Calculated properties

6L WSe2 (AbA BcB AbA BcB CaC BcB), sites lettered from the bottom, anions in capitals by rev-vdW-DF2 with spin-orbit coupling (remark: not checked against measurements) -> share of the valence band maximum on layer 6 from the bottom 9 %, conduction band minimum relative to the vacuum above (at 0.56 of the way from Γ to K) -4.148 eV, share of the conduction band minimum on layer 1 from the bottom 10 %, share of the conduction band minimum on layer 2 from the bottom 21 %, share of the conduction band minimum on layer 3 from the bottom 37 %, share of the conduction band minimum on layer 4 from the bottom 22 %
MoS2 multilayer of 6 layers in the AbA BcB AbA CaC BcB CaC stacking order, sites lettered from the bottom, anions in capitals by rev-vdW-DF2 with spin-orbit coupling (remark: not checked against measurements) -> share of the valence band maximum on layer 6 from the bottom 0.00 %, conduction band minimum relative to the vacuum above (at 0.56 of the way from Γ to K) -4.608 eV, share of the conduction band minimum on layer 1 from the bottom 1 %, share of the conduction band minimum on layer 2 from the bottom 3 %, share of the conduction band minimum on layer 3 from the bottom 11 %, share of the conduction band minimum on layer 4 from the bottom 29 %